{"formula": "monoclinic HfO2", "sg": "P21/c", "case": "In on Hf's site next to a vacancy of O, charge +2, spin 1/2, on the O site with 3 Hf at a mean 2.08 Å, about C1 symmetry, nucleus: Hf with 7 O at 2.04 to 2.26 Å, 4.56 Å from the atom with the most spin", "xc": "hybrid DFT (HSE06)", "remark": "the isotropic part lacks core polarization", "principal ¹⁷⁷Hf hyperfine value (smallest in size) [MHz]": 0.78, "principal ¹⁷⁷Hf hyperfine value (middle in size) [MHz]": 0.84, "principal ¹⁷⁷Hf hyperfine value (largest in size) [MHz]": 5.32}
{"formula": "HfSiO₄ (hafnium orthosilicate)", "sg": "I4₁/amd", "case": "V_O-V_O complex, charge +1, spin 1/2, about C2v symmetry, nucleus: Hf with 7 O at 2.03 to 2.25 Å, 3.67 Å from the atom with the most spin, mean of 2 alike", "xc": "hybrid DFT (HSE06)", "remark": "hardly checked against measurements for such a metal; the orbital term is left out, and may be large; the isotropic part lacks core polarization", "principal ¹⁷⁷Hf hyperfine value (smallest in size) [MHz]": 30.6, "principal ¹⁷⁷Hf hyperfine value (middle in size) [MHz]": 33.3, "principal ¹⁷⁷Hf hyperfine value (largest in size) [MHz]": 46.8}